Simulation summary

The (010) surface of GaAlN2 in Pmc21 (5.4 Å film) was studied in DFT (PBEsol), where its computed E_g^dir equals 2.523 eV.
A neutral S-on-Mo antisite in MoVS3Te in P3m1 (24-atom cell, from the pure elements) was studied in revTPSS (remark: doubtful: it includes the strain energy of another functional's geometry), where its E_f equals 4.37 eV.